First-principles data

Q: What does optB88-vdW give for trigonal Hf₂S₂Se₄Sn [P3m1] (+3% biaxial strain in the (0001) plane, other dimensions held)?
A: The calculated smallest direct gap is 1.186 eV.